Simulation summary

Task: estimate the PET-OMat-S (machine-learned potential) result for HfNbGaC [P-6m2] (on the lattice of TiNbGaC).
Answer: shear modulus (VRH average) 119.2 GPa, E_Hill 301.0 GPa, elastic modulus C11 357.2 GPa, elastic modulus C12 140.6 GPa, elastic modulus C13 145.4 GPa and elastic modulus C33 324.8 GPa

Q: What does DFT (PBEsol) give for Ni1 Ru7 [Fm-3m, no. 225]?
A: The shear modulus (VRH average) is 192.5 GPa, the E_Hill is 483.2 GPa, the elastic modulus C11 is 521.2 GPa, the elastic modulus C12 is 232.5 GPa, the elastic modulus C44 is 233.4 GPa and the Poisson's ratio from the Hill-averaged bulk and shear moduli is 0.255.

Q: What does DFT (r2SCAN) give for Al1 Fe2 Ga1 Ir2 Ti2 [P-4m2, no. 115]?
A: The shear modulus (VRH average) is 136.4 GPa, the E_Hill is 342.3 GPa, the elastic modulus C11 is 419.2 GPa, the elastic modulus C12 is 129.5 GPa and the elastic modulus C13 is 149.8 GPa.

Q: What does DFT (r2SCAN) give for Al1 Ca1 Ir1 Ti1 [F-43m, no. 216]?
A: The shear modulus (VRH average) is 50.26 GPa, the E_Hill is 133.7 GPa, the elastic modulus C11 is 199.1 GPa, the elastic modulus C12 is 97.44 GPa and the elastic modulus C44 is 49.89 GPa.

Q: What does SevenNet-l3i5 (machine-learned potential) give for Ga2 Mg6 Zn1 [P-62m, no. 189]?
A: The shear modulus (VRH average) is 13.45 GPa, the E_Hill is 36.79 GPa, the elastic modulus C11 is 71.48 GPa, the elastic modulus C12 is 38.91 GPa, the elastic modulus C13 is 39.88 GPa and the elastic modulus C33 is 48.14 GPa.

Task: estimate the PET-OMat-S (machine-learned potential) result for Ta1 W4 [I4/m, no. 87].
Answer: shear modulus (VRH average) 113.0 GPa, E_Hill 298.0 GPa, elastic modulus C11 428.0 GPa, elastic modulus C12 206.5 GPa, elastic modulus C13 185.2 GPa and elastic modulus C33 453.1 GPa
In the lab, Ta0.2W0.8 (alloy, Im-3m) shows a Young's modulus of 321 GPa (polycrystal, powder metallurgy, read from smoothed curve).

Task: estimate the SevenNet-0 (machine-learned potential) result for Ga4 Mn5 Zn1 [P4/mmm, no. 123].
Answer: shear modulus (VRH average) 39.09 GPa, E_Hill 103.8 GPa, elastic modulus C11 150.6 GPa, elastic modulus C12 62.87 GPa, elastic modulus C13 86.16 GPa and elastic modulus C33 135.2 GPa

Q: What does DFT (PBEsol) give for Al2 As5 Ga1 In2 [I-4m2, no. 119] (using the In2GaAl2Sb5 cell parameters)?
A: The shear modulus (VRH average) is 24.70 GPa, the E_Hill is 50.55 GPa, the elastic modulus C11 is 52.42 GPa, the elastic modulus C12 is -2.85 GPa, the elastic modulus C13 is 3.74 GPa and the elastic modulus C33 is 44.90 GPa.

Q: What does SevenNet-0 (machine-learned potential) give for Ca1 Mn1 Pd1 [Imma, no. 74] (remark: not the ground state)?
A: The shear modulus (VRH average) is 24.38 GPa, the E_Hill is 65.65 GPa, the Poisson's ratio from the Hill-averaged bulk and shear moduli is 0.346, the speed of sound (longitudinal, polycrystalline) is 4.307 km/s, the polycrystalline transverse sound velocity is 2.087 km/s and the Debye temperature derived from elastic moduli is 257.6 K.

Q: What does MACE-MPA-0 (machine-learned potential) give for Hf1 Mg1 Rh4 Zn2 [I4mm, no. 107]?
A: The shear modulus (VRH average) is 72.48 GPa, the E_Hill is 189.8 GPa, the largest normal-mode wavenumber at the simulation cell's Brillouin-zone center is 307.6 cm^-1, the energy measured from that of the P4/mmm ordering with an unlike-pair fraction of 100% is -3.134 meV atom⁻¹, the Poisson's ratio from the Hill-averaged bulk and shear moduli is 0.310 and the speed of sound (longitudinal, polycrystalline) is 5.034 km/s.

Task: estimate the PET-OMat-S (machine-learned potential) result for Nb4Al2CN [P-31m].
Answer: shear modulus (VRH average) 92.78 GPa, E_Hill 234.5 GPa, elastic modulus C11 260.4 GPa, elastic modulus C12 77.28 GPa, elastic modulus C13 139.7 GPa and elastic modulus C33 273.3 GPa

Q: What does PET-MAD-S 1.6 (machine-learned potential) give for F6 Li1 Rb1 Zr1 [P312, no. 149]?
A: The shear modulus (VRH average) is 13.04 GPa, the E_Hill is 33.90 GPa, the elastic modulus C11 is 50.65 GPa, the elastic modulus C12 is 22.65 GPa, the elastic modulus C13 is 17.17 GPa and the elastic modulus C33 is 41.67 GPa.